r2SCAN+rVV10 run on lanthanum replacing hafnium paired with a vacancy of oxygen at the 180-degree domain wall on (100) in polar orthorhombic (Pca21) HfO2, tetragonal sense reversed at the wall, polar layers in step, q = +1, defect at (0, 0, 0) and (-0.25, -0.25, 0.25) of the non-polar parent cell, 3-fold O, 51 Å²/defect of wall finished: shortest bond of La (at its best place at the wall) = 2.24 Å, Bader charge of La (at its best place at the wall) = 2.12 e, shortest bond of La (in its preferred domain) = 2.26 Å, Bader charge of La (in its preferred domain) = 2.11 e